According to DFT (r2SCAN), ordered Be-for-Si substitution (1 per 16 Si sites) in Si [Fd-3m] (neutral Si15Be supercell, space group F-43m, (111)[11-2] shear, all other stress components relaxed) has an energy increase ΔE relative to the unsheared crystal at 42% shear strain of 321.4 meV per atom.

At the DFT (r2SCAN) level, cubic Ir [Fm-3m] (biaxial tension, εxx = εyy, σzz = 0, z ⊥ (110)) shows a strain energy Es at biaxial strain ε = 0.8% of 4.6 meV per atom, a strain energy Es at biaxial strain ε = 2% of 27.3 meV per atom, a strain energy Es at biaxial strain ε = 4% of 102.9 meV per atom and a strain energy Es at biaxial strain ε = 6% of 217.8 meV per atom.

At the DFT (r2SCAN) level, cubic C [Fd-3m] ((111)[-1-12] shear loading, all other σij = 0) shows an energy increase ΔE relative to the unsheared crystal at 1.4% shear strain of 1.8 meV per atom, an energy increase ΔE relative to the unsheared crystal at 3.5% shear strain of 11.5 meV per atom, an energy increase ΔE relative to the unsheared crystal at 7% shear strain of 46.7 meV per atom, an energy increase ΔE relative to the unsheared crystal at 10.5% shear strain of 106.3 meV per atom, an energy increase ΔE relative to the unsheared crystal at 14% shear strain of 190.6 meV per atom and an energy increase ΔE relative to the unsheared crystal at 17.5% shear strain of 299.3 meV per atom.

According to DFT (r2SCAN), cubic AlNi [Pm-3m] (compressive loading in the [111] direction, uniaxial stress state) (remark: past the first instability in r2SCAN) has an E_strain at 12% compressive strain of 258.6 meV per atom, an E_strain at 14% compressive strain of 378.0 meV per atom, an E_strain at 16% compressive strain of 530.3 meV per atom, an E_strain at 18% compressive strain of 720.8 meV per atom, an E_strain at 20% compressive strain of 955.8 meV per atom and an E_strain at 22% compressive strain of 1242.7 meV per atom.

According to DFT (r2SCAN), cubic Al [Fm-3m] (under [221] uniaxial tensile stress) has an energy relative to the unstrained structure at 15% tensile strain of 76.3 meV per atom.

At the DFT (r2SCAN) level, cubic Ru [Fm-3m] (under [111] uniaxial tensile stress) shows an energy relative to the unstrained structure at 1% tensile strain of 2.5 meV per atom and an energy relative to the unstrained structure at 2.5% tensile strain of 15.0 meV per atom.

At the DFT (r2SCAN) level, ordered B-for-Al substitution (1 per 8 Al sites) in AlN [P6_3mc] (wurtzite-type, uncharged Al7BN8 cell in space group P3m1, under pure shear stress along [-12-10] on (10-10), remaining stresses relaxed) (remark: past the peak, where the crystal may have given way) shows an energy increase ΔE relative to the unsheared crystal at 13% shear strain of 61.5 meV per atom.

According to DFT (r2SCAN), hexagonal CSi [P6_3mc] (4H polytype, [2-1-10] uniaxial compression, all other stress components zero) has an E_strain at 0.8% compressive strain of 1.1 meV per atom, an E_strain at 2% compressive strain of 6.8 meV per atom, an E_strain at 4% compressive strain of 28.1 meV per atom, an E_strain at 6% compressive strain of 65.6 meV per atom, an E_strain at 8% compressive strain of 121.2 meV per atom and an E_strain at 10% compressive strain of 196.8 meV per atom.

At the DFT (r2SCAN) level, cubic Mo [Im-3m] (compressive loading in the [110] direction, uniaxial stress state) shows an E_strain at 0.8% compressive strain of 0.9 meV per atom, an E_strain at 2% compressive strain of 6.0 meV per atom, an E_strain at 4% compressive strain of 24.8 meV per atom, an E_strain at 6% compressive strain of 56.7 meV per atom, an E_strain at 8% compressive strain of 102.3 meV per atom and an E_strain at 10% compressive strain of 160.3 meV per atom.

According to DFT (r2SCAN), cubic AlRu [Pm-3m] ((123)[-1-11] shear loading, all other σij = 0) has an energy increase ΔE relative to the unsheared crystal at 1.4% shear strain of 0.8 meV per atom, an energy increase ΔE relative to the unsheared crystal at 3.5% shear strain of 5.1 meV per atom, an energy increase ΔE relative to the unsheared crystal at 7% shear strain of 20.2 meV per atom, an energy increase ΔE relative to the unsheared crystal at 10.5% shear strain of 44.9 meV per atom, an energy increase ΔE relative to the unsheared crystal at 14% shear strain of 78.2 meV per atom and an energy increase ΔE relative to the unsheared crystal at 17.5% shear strain of 119.2 meV per atom.

According to DFT (r2SCAN), cubic W [Im-3m] (under [110] uniaxial tensile stress) has an energy relative to the unstrained structure at 15% tensile strain of 355.2 meV per atom, an energy relative to the unstrained structure at 17.5% tensile strain of 459.3 meV per atom and an energy relative to the unstrained structure at 20% tensile strain of 571.5 meV per atom.

According to DFT (r2SCAN), ordered Si-for-As substitution (1 per 8 As sites) in AsGa [F-43m] (charge-neutral Ga8As7Si cell with F-43m symmetry, under [111] uniaxial tensile stress, remaining stresses zero) has an energy relative to the unstrained structure at 1% tensile strain of 0.8 meV per atom, an energy relative to the unstrained structure at 2.5% tensile strain of 4.9 meV per atom, an energy relative to the unstrained structure at 5% tensile strain of 19.6 meV per atom, an energy relative to the unstrained structure at 7.5% tensile strain of 43.8 meV per atom, an energy relative to the unstrained structure at 10% tensile strain of 76.3 meV per atom and an energy relative to the unstrained structure at 12.5% tensile strain of 115.8 meV per atom.